DFT results

crystal & space group & system & functional & remark & result \\
\hline
Zn-Hf co-doped wurtzite GaN with 16.7% Zn and 16.7% Hf on the cation sites & - & cell and ions relaxed to zero stress, single Ga₃₂Zn₈Hf₈N₄₈ SQS cell & DFT-LDA & the same calculation in r2SCAN+rVV10 missed its lab check & optical permittivity perpendicular to c 6.36; optical permittivity along c 6.58 \\
interstitial Mg atom in OSG (SiCOH) with two methyl groups per three Si atoms & - & averaged over cells with only the lowest-energy site of each counted & HSE06 on r2SCAN geometries & not checked against measurements; the glass is a bond-switching model & transition level above valence band (+2/0) 4.11 eV \\
β-ZrF₄(100) with one extra ZrF₄ unit & - & ligand transfer F* + SiHCl(CH3)2 → Cl* + SiHF(CH3)2, which hands Cl to the added Zr atom (originally bonded to 6 F), lateral cell area of 1.54 nm² & r2SCAN+rVV10 & - & Bader charge of the reacting Zr atom at the transition state 2.83 e; Bader charge of the reacting F atom at the transition state -0.80 e; Bader charge of the reacting Si atom at the transition state 2.90 e; Bader charge of the reacting Cl atom at the transition state -0.65 e \\
amorphous SiO_x network with stoichiometry x = 1.5 (represented by Si₄₄O₆₆) & - & reaction Si-O + HF → Si-F + H-O of one molecule with one Si-O bond, at one 1.65 Å bond picked for a low product, with the attacked Si bonded to 2 O and 2 Si, and the leaving O to 2 Si at an angle of 153° to the bond, with the molecule beside it, before it reacts & r2SCAN+rVV10 & the glass is a bond-switching model & distance from the attacked Si to the leaving O 1.66 Å; distance from the attacked Si to the molecule's F 4.47 Å; distance from the molecule's F to the transferred H 0.95 Å; distance from the leaving O to the transferred H 4.60 Å \\
gas-phase abstraction Ir(MeCp)(cod) + CH3 → Ir(cyclo[CH2CH2CHCHCH2CHCHCH])(MeCp) + CH4 & - & cod: 1,5-cyclooctadiene & PBE0-D3(BJ)//ωB97X-D3(BJ) & the same calculation in ωB97M-V missed its lab check on transition metals' reaction enthalpies & reaction enthalpy at 298 K -58.3 kJ/mol \\
amorphous Ga-Zn oxide (Ga:Zn = 1:5) & - & O atom (bonded to 1 Ga and 3 Zn; 3.29 Å from the defect) at interstitial H (charge -1; as a hydroxyl; nearest metals Zn at 2.4 Å, Zn at 2.4 Å, Zn at 2.4 Å, Ga at 2.9 Å and Zn at 2.9 Å) & DFT (r2SCAN) & such values missed their lab check; a learned potential made the glass; metals trap two of the electrons, and in HSE06 such forms are almost never as stable as charge +1 & quadrupole coupling C_Q of ¹⁷O -1.97 MHz; field-gradient asymmetry η 0.89 \\
Cl at an interstitial site in amorphous In-Ga-Zn oxide (In:Ga:Zn = 1:4:1 at. ratio) & - & site optimized at q = -1 to chloride, Cl bound to Zn, In and In neighbors at 2.46, 2.79 and 2.89 Å respectively, εF at the CBM, Cl chemical potential from ½Cl₂ & DFT (r2SCAN) & a learned potential made the glass; not checked against measurements; one site in one model; includes a lasting rearrangement of the glass & formation energy (charge -1) -0.63 eV \\
diamond cubic Si & - & substitutional Fe dopant, charge state -1, 1 unpaired electron, free-carrier scattering neglected & PBEsol (partly with r2SCAN force constants) + T-matrix and Boltzmann transport & the same calculation in r2SCAN missed its lab check on dopants that give free carriers; leaves out scattering by the defect's spin or reorientation; rough, as its electronic state depends on the k-points & threshold defect concentration (lowering the lattice thermal conductivity at 300 K by 10%) 8.4e+17 cm⁻³; threshold defect concentration (lowering the lattice thermal conductivity at 300 K by 50%) 3e+19 cm⁻³ \\
an isolated pair of neutral Te and W atoms & - & lowest electronic state found, head-on collision, by centre-of-mass energy & scalar-relativistic PBE0 & not checked against measurements; lacks spin-orbit coupling, which matters here & distance of closest approach (at 1 eV) 1.983 Å; distance of closest approach (at 3 eV) 1.909 Å; distance of closest approach (at 10 eV) 1.755 Å; distance of closest approach (at 30 eV) 1.548 Å; distance of closest approach (at 100 eV) 1.260 Å \\
La_Hf–V_O pair at the 180° domain wall lying in the (010) plane of the polar o-phase (Pca2₁) of Hf₀.₅Zr₀.₅O₂ & - & with the tetragonal pattern reversed and the polar layers in register, which is locally Pbca, cations ordered in planes that alternate along c, charge +1, defect at (0, 0, 0) and (-0.25, -0.25, 0.25) of the non-polar parent's cell, 3-fold O site, one defect per 53 Å² of wall & PBEsol on r2SCAN+rVV10 geometries & not checked against measurements; uncorrected for its images' field, which can attract the wall; the defect changes its form as the wall passes & size of its energy difference between the two domains 0.001 eV \\
gas-phase ion-pair production with cation rearrangement (e⁻ + MoH₄ → MoH₃⁺ + H⁻ + e⁻) & - & - & PBE0-D3(BJ)//ωB97X-D3(BJ) & not checked against measurements & thermochemical threshold energy at 0 K 9.31 eV \\
Ta adatom on free-standing 1L 1H-MoS₂ with a V_Mo + 3V_S defect complex of adjacent sites, cut from the upper face & - & - & rev-vdW-DF2 on r2SCAN+rVV10 geometries & the same calculation in r2SCAN+rVV10 missed its lab check & binding energy (at its deepest site, against the free atom, positive if bound) 9.83 eV; energy relative to an adatom on the pristine sheet (at its deepest site) -6.66 eV \\
AlHF* dissociation to AlH* + F* at the (0001) surface of ruthenium & - & - & harmonic transition-state theory on RPBE//rev-vdW-DF2 & - & log10 of the forward rate constant in s⁻¹ (200 °C) -9.3; log10 of the forward rate constant in s⁻¹ (300 °C) -5.4; log10 of the forward rate constant in s⁻¹ (400 °C) -2.7; log10 of the backward rate constant in s⁻¹ (300 °C, per site at unit coverages) 12.5 \\
amorphous mixed oxide of indium, gallium and zinc in the atomic proportions 5:1:3 & - & O atom (neighbours Zn at 1.97 Å (which has 4 O), In at 2.11 Å (5 O), In at 2.16 Å (6 O), In at 2.52 Å (6 O)), quenched, defect-free, sample ID 1, 1 eV broadening applied, energy calibrant: measured ZnO peak & LAK with a full core hole on r2SCAN geometries & not checked against measurements; a learned potential made the glass & peak cross-section of the O K-edge absorption (1st of 3 peaks) 0.89 Mb; peak cross-section of the O K-edge absorption (2nd of 3 peaks) 0.90 Mb; peak cross-section of the O K-edge absorption (3rd of 3 peaks) 0.43 Mb \\
pristine (0001) facet of β-phase Si₃N₄ & - & C atom (bonded to 3 H and C; C-C 1.52 Å) of intact adsorbed acetylacetone (enol), at a coverage of 0.67/nm² & r2SCAN+rVV10 & the surface is metastable, as it has a lower form; at best metastable, as a reacted form is lower & bond length C-H 1.09 Å; height above the adsorbate-free surface's top heavy atom 2.0 Å \\
clean monoclinic HfO₂(1̄11) slab & - & surface Hf atom (bonded to 6 O, and to C of the adsorbate; 0.9 Å below the adsorbate-free surface's top heavy atom) beside intact adsorbed AlMe2Cl, at a coverage of 0.76/nm² & HSE06 ΔSCF on r2SCAN+rVV10 geometries & its lab check passed, but had no case like this; its calibration, in a metal, may not carry over; less sure for a transition metal in a compound & core-level Hf 4f7/2 binding energy (from the vacuum level of the adsorbate-free surface, calibrated to one measured line) 21.76 eV \\
isolated neutral F–Ca atom pair & - & lowest state found, referenced to the free atoms & scalar-relativistic MP2 & not checked against measurements & interaction energy (0.9 Å apart) 50.16 eV; interaction energy (1 Å apart) 31.03 eV; interaction energy (1.1 Å apart) 19.01 eV; interaction energy (1.2 Å apart) 10.70 eV; interaction energy (1.3 Å apart) 4.755 eV; interaction energy (1.4 Å apart) 0.605 eV \\
gas-phase dissociative ionization e⁻ + GaMe(NMe3) → GaMe⁺ + NMe3 + 2 e⁻ & - & - & PBE0-D3(BJ)//ωB97X-D3(BJ) & not checked against measurements & thermochemical threshold energy at 0 K 8.20 eV \\
MoCl₅* → MoCl₄* + Cl* on Mo(110) precovered with 3.6 C₂H₅/nm² & - & simulation cell of 1.12 nm² in the surface plane & RPBE//rev-vdW-DF2 & only an estimate, as no saddle converged; further bonds break past the saddle & energy of the transition state relative to the gas-phase reactant -2.76 eV \\
gaseous AlCl(OSiMe3) & - & name: chloro(trimethylsiloxo)aluminium & CCSD(T)//ωB97X-D3(BJ) & not checked against measurements & vertical ionization energy 8.39 eV; adiabatic ionization energy (the cation is rearranged) 6.82 eV; vertical electron affinity 1.56 eV; adiabatic electron affinity 2.11 eV; anion vertical detachment energy 2.68 eV \\
dissociative (e,2e) reaction of gas-phase CF₃CH₂CH₃ leading to neutral CH₃CHCF₃ and the H⁺ ion & - & parent molecule: 1,1,1-trifluoropropane & B2GP-PLYP-D3(BJ)//ωB97X-D3(BJ) & this method's mean absolute error is over its lab check's limit & thermochemical threshold energy at 0 K 17.78 eV \\
β-Ga2O3 & C2/m & Mn on Ga's site, in its lowest form at each charge & DFT (r2SCAN) & the supercell may bias an open shell's anisotropy; not checked against measurements & slope of the formation energy with tensile biaxial strain in the (001) plane (charge -1, Fermi level at the valence band top) -122 meV/%; slope of the formation energy with tensile strain under uniaxial stress along [100] (charge -1, Fermi level at the valence band top) -29 meV/% \\
MeOH adsorbed on a free monolayer of MoS2, with one top S in 16 missing & - & not dissociated, surface concentration 0.72E14 cm-2 & r2SCAN+rVV10 & - & deformation energy of the surface 0.00 eV; deformation energy of the adsorbate 0.00 eV; interaction energy of the deformed adsorbate and surface -0.32 eV; nonlocal dispersion term of the adsorption energy -0.18 eV; zero-point energy change on adsorption 0.02 eV; highest harmonic wavenumber of the adsorbate 3763 cm-1 \\
ligand exchange between [CrO₃(OH)]⁻ and H₂O₂ yielding [CrO₂(O₂)(OH)]⁻ and H₂O in aqueous solution & - & ligand, in any protonation state: peroxide & ωB97M-V/C-PCM//B3LYP-D4 with no outer waters & not checked against measurements, and ωB97M-V/SMD's mean absolute error on binding constants is 8.1 log units & log10 of the equilibrium constant at 25 °C 2.9 \\